Calculated properties

Cu$_{2}$Sc$_{2}$Sn (Cmmm) | r2SCAN+SOC | E$_{f}$: -0.46 eV per atom
BaGeIrSn (P4/nmm) | MS-B86bl (remark: doubtful: it includes the strain energy of another functional's geometry) | E$_{f}$: -0.54 eV per atom
Zr5C4 (R-3m) | r2SCAN+SOC (remark: doubtful: it includes the strain energy of another functional's geometry) | E$_{f}$: -0.97 eV per atom
BaPb$_{4}$S$_{5}$ (Immm) | PET-OMat-S (machine-learned potential) | E$_{f}$: -0.85 eV per atom
Al$_{8}$Pt$_{6}$Si (R$\bar{3}$) | AM05 | E$_{f}$: -0.86 eV per atom
Ga$_{4}$NbO$_{16}$Ta$_{3}$ (C2) | MACE-MPA-0 (machine-learned potential) | E$_{f}$: -2.55 eV per atom
BaTiO3 (C2/m) | DFT-PBEsol | E$_{f}$: -3.10 eV per atom; vs lab value: BaTiO3 (P4mm): formation enthalpy = -1659.8 kJ/mol (298 K)
CuNi$_{2}$Ti (Pmmn) | AM05 (remark: doubtful: it includes the strain energy of another functional's geometry) | E$_{f}$: -0.35 eV per atom
Al$_{3}$N$_{8}$Sc$_{4}$Y (R3m) | DFT (LDA) (remark: doubtful: it includes the strain energy of another functional's geometry) | E$_{f}$: -1.97 eV per atom
CsKIn3 (I4/mmm) | DFT-PBEsol | E$_{f}$: -0.15 eV per atom
BaGaO$_{5}$Ta (C2/c) | DFT (r2SCAN) | E$_{f}$: -2.91 eV per atom
LiMn$_{3}$NaTe$_{4}$ (Cm) | rev-vdW-DF2 (remark: doubtful: it includes the strain energy of another functional's geometry) | E$_{f}$: -0.24 eV per atom
Co$_{2}$Ni (I4/mmm) | DFT (r2SCAN) | E$_{f}$: -0.01 eV per atom
Ca$_{4}$Cl$_{4}$OS$_{3}$ (C2) | rev-vdW-DF2 | E$_{f}$: -2.11 eV per atom
MgAu2ZnAl (P3m1) | DFT (LDA) (remark: doubtful: it includes the strain energy of another functional's geometry) | E$_{f}$: -0.38 eV per atom
Cu$_{3}$SiTi$_{2}$ (P6$_{3}$/mmc) | PET-OMat-S (machine-learned potential) | E$_{f}$: -0.32 eV per atom